First-principles data

Sc$_5$Tl$_3$ (space group No. 140)
functional: r2SCAN
net magnetic moment μ: 0.16 μ_B/atom

Li$_3$IrPd (space group No. 166)
functional: r2SCAN
net magnetic moment μ: 0.00 μ_B/atom